Calculated properties

We ran LDA on AgHgIS (Pmma, orthorhombic) (+1.6% biaxial strain in the (001) plane) and found that its calculated smallest direct gap is 1.179 eV. When Ga₁₂V (Im3̄, cubic) is calculated with PBEsol, the energy of formation is -0.06 eV/atom.